Calculated properties

Crystal	Symmetry	System	Functional	Remark	Result
an extra Sb atom in hydrogenated amorphous silicon nitride (SiN:H) with 20% H	-	charge +3, mean over cells' lowest sites	r2SCAN	this method missed its lab check; the glass is a bond-switching model; the guest binds to a flaw of the glass in some cells	minimum interatomic distance to Sb 2.06 Å
Ru	P6₃/mmc	substitutional Sb on the Ru site at a prismatic ⟨a⟩ edge dislocation, slip vector 1/3⟨11-20⟩, slip plane (11̄00), dislocation line parallel to [0001], linear defect density 1 per 8.5 Å	PBEsol	-	dNN(Sb) in the bulk 2.69 Å; Löwdin charge of Sb in the bulk 0.13 e